Calculated properties

Within r²SCAN, Hf2TaNb5 (I4/mmm, tetragonal) is found to have an ωp of 6.25 eV, a root-mean-square Fermi velocity of 4.47 ×10⁵ m/s, a resistivity–mean free path product (ρλ) of 5.93 ×10⁻¹⁶ Ω m², a smallest principal plasma frequency of 4.92 eV, a Drude plasma energy (maximum over directions) of 6.82 eV and an electrical resistivity times electron mean free path (ρ·λ) for transport along the best axis of 4.90 ×10⁻¹⁶ Ω m². Within r²SCAN, Y6Cu5Ag (Cmmm) is found to have an ωp of 4.80 eV, a root-mean-square Fermi velocity of 5.91 ×10⁵ m/s, a resistivity–mean free path product (ρλ) of 13.0 ×10⁻¹⁶ Ω m², a smallest principal plasma frequency of 4.65 eV, a Drude plasma energy (maximum over directions) of 4.90 eV and an electrical resistivity times electron mean free path (ρ·λ) for transport along the best axis of 12.4 ×10⁻¹⁶ Ω m². Within r²SCAN, ScPdB4 (Pbam, orthorhombic) is found to have an ωp of 2.99 eV, a root-mean-square Fermi velocity of 3.30 ×10⁵ m/s, a resistivity–mean free path product (ρλ) of 19.4 ×10⁻¹⁶ Ω m², a smallest principal plasma frequency of 2.20 eV, a Drude plasma energy (maximum over directions) of 3.78 eV and an electrical resistivity times electron mean free path (ρ·λ) for transport along the best axis of 12.5 ×10⁻¹⁶ Ω m². Within r²SCAN, YZr2Pt9 (P4/mmm, tetragonal) is found to have an ωp of 3.12 eV, a root-mean-square Fermi velocity of 4.48 ×10⁵ m/s, a resistivity–mean free path product (ρλ) of 25.6 ×10⁻¹⁶ Ω m², a smallest principal plasma frequency of 2.71 eV, a Drude plasma energy (maximum over directions) of 3.31 eV and an electrical resistivity times electron mean free path (ρ·λ) for transport along the best axis of 24.0 ×10⁻¹⁶ Ω m². Within r²SCAN, Ca2Pt3GaAl4 (P-4m2) is found to have an ωp of 5.12 eV, a root-mean-square Fermi velocity of 6.51 ×10⁵ m/s, a resistivity–mean free path product (ρλ) of 12.6 ×10⁻¹⁶ Ω m², a smallest principal plasma frequency of 3.42 eV, a Drude plasma energy (maximum over directions) of 5.78 eV and an electrical resistivity times electron mean free path (ρ·λ) for transport along the best axis of 9.92 ×10⁻¹⁶ Ω m². Within r²SCAN, LaPtAgAl5 (Imm2, orthorhombic) is found to have an ωp of 4.49 eV, a root-mean-square Fermi velocity of 7.06 ×10⁵ m/s, a resistivity–mean free path product (ρλ) of 17.9 ×10⁻¹⁶ Ω m², a smallest principal plasma frequency of 4.02 eV, a Drude plasma energy (maximum over directions) of 4.85 eV and an electrical resistivity times electron mean free path (ρ·λ) for transport along the best axis of 15.4 ×10⁻¹⁶ Ω m². Within r²SCAN, La2IrPd3Sn4 (P-4m2, tetragonal) is found to have an ωp of 4.03 eV, a root-mean-square Fermi velocity of 5.04 ×10⁵ m/s, a resistivity–mean free path product (ρλ) of 15.9 ×10⁻¹⁶ Ω m², a smallest principal plasma frequency of 2.80 eV, a Drude plasma energy (maximum over directions) of 4.53 eV and an electrical resistivity times electron mean free path (ρ·λ) for transport along the best axis of 12.6 ×10⁻¹⁶ Ω m². BaPdGa3 (I4mm, tetragonal) was studied in r²SCAN, where its ωp equals 5.26 eV, its root-mean-square Fermi velocity equals 7.39 ×10⁵ m/s, its resistivity–mean free path product (ρλ) equals 13.5 ×10⁻¹⁶ Ω m², its smallest principal plasma frequency equals 4.30 eV, its Drude plasma energy (maximum over directions) equals 5.67 eV and its electrical resistivity times electron mean free path (ρ·λ) for transport along the best axis equals 11.4 ×10⁻¹⁶ Ω m². SnTa3Se6 (P63/mcm, hexagonal) was studied in r²SCAN, where its ωp equals 2.16 eV, its root-mean-square Fermi velocity equals 3.77 ×10⁵ m/s, its resistivity–mean free path product (ρλ) equals 40.1 ×10⁻¹⁶ Ω m², its smallest principal plasma frequency equals 0.72 eV, its Drude plasma energy (maximum over directions) equals 2.60 eV and its electrical resistivity times electron mean free path (ρ·λ) for transport along the best axis equals 27.8 ×10⁻¹⁶ Ω m². Within r²SCAN, Ti4Ta2C3P3 (C2/c, monoclinic) is found to have an ωp of 3.18 eV, a root-mean-square Fermi velocity of 4.13 ×10⁵ m/s, a resistivity–mean free path product (ρλ) of 20.6 ×10⁻¹⁶ Ω m², a smallest principal plasma frequency of 2.55 eV, a Drude plasma energy (maximum over directions) of 3.47 eV and an electrical resistivity times electron mean free path (ρ·λ) for transport along the best axis of 17.1 ×10⁻¹⁶ Ω m². Within r²SCAN, Mg2Ir2Ge (Immm, orthorhombic) is found to have an ωp of 5.53 eV, a root-mean-square Fermi velocity of 7.29 ×10⁵ m/s, a resistivity–mean free path product (ρλ) of 12.5 ×10⁻¹⁶ Ω m², a smallest principal plasma frequency of 4.19 eV, a Drude plasma energy (maximum over directions) of 6.84 eV and an electrical resistivity times electron mean free path (ρ·λ) for transport along the best axis of 8.97 ×10⁻¹⁶ Ω m². CaLaRu2Ge2 (P4mm, tetragonal) was studied in r²SCAN, where its ωp equals 2.65 eV, its root-mean-square Fermi velocity equals 2.96 ×10⁵ m/s, its resistivity–mean free path product (ρλ) equals 22.6 ×10⁻¹⁶ Ω m², its smallest principal plasma frequency equals 2.61 eV, its Drude plasma energy (maximum over directions) equals 2.66 eV and its electrical resistivity times electron mean free path (ρ·λ) for transport along the best axis equals 22.0 ×10⁻¹⁶ Ω m². ScZrSe2 (Imm2) was studied in r²SCAN, where its ωp equals 2.09 eV, its root-mean-square Fermi velocity equals 3.18 ×10⁵ m/s, its resistivity–mean free path product (ρλ) equals 39.5 ×10⁻¹⁶ Ω m², its smallest principal plasma frequency equals 1.40 eV, its Drude plasma energy (maximum over directions) equals 2.60 eV and its electrical resistivity times electron mean free path (ρ·λ) for transport along the best axis equals 25.8 ×10⁻¹⁶ Ω m². Within r²SCAN, La5Zn4In (P4/mmm) is found to have an ωp of 3.61 eV, a root-mean-square Fermi velocity of 3.89 ×10⁵ m/s, a resistivity–mean free path product (ρλ) of 18.1 ×10⁻¹⁶ Ω m², a smallest principal plasma frequency of 3.42 eV, a Drude plasma energy (maximum over directions) of 3.70 eV and an electrical resistivity times electron mean free path (ρ·λ) for transport along the best axis of 16.7 ×10⁻¹⁶ Ω m². Within r²SCAN, HfNi2Zn (P63/mmc, hexagonal) is found to have an ωp of 4.75 eV, a root-mean-square Fermi velocity of 4.70 ×10⁵ m/s, a resistivity–mean free path product (ρλ) of 10.8 ×10⁻¹⁶ Ω m², a smallest principal plasma frequency of 4.48 eV, a Drude plasma energy (maximum over directions) of 4.87 eV and an electrical resistivity times electron mean free path (ρ·λ) for transport along the best axis of 10.2 ×10⁻¹⁶ Ω m². Hf2SbAs (P63/mmc, hexagonal) was studied in r²SCAN, where its ωp equals 2.56 eV, its root-mean-square Fermi velocity equals 4.76 ×10⁵ m/s, its resistivity–mean free path product (ρλ) equals 39.2 ×10⁻¹⁶ Ω m², its smallest principal plasma frequency equals 2.22 eV, its Drude plasma energy (maximum over directions) equals 2.71 eV and its electrical resistivity times electron mean free path (ρ·λ) for transport along the best axis equals 35.2 ×10⁻¹⁶ Ω m².